amorphous HfF4, reaction Hf* + F* + HCOOH(g) → Hf(HCOO)* + HF(g) at a top Hf atom (originally bonded to 6 F), 1.39 nm² cell by RPBE//r2SCAN+rVV10 (remark: not checked against measurements; one site of one small amorphous model) => reaction energy of the ligand's uptake 0.22 eV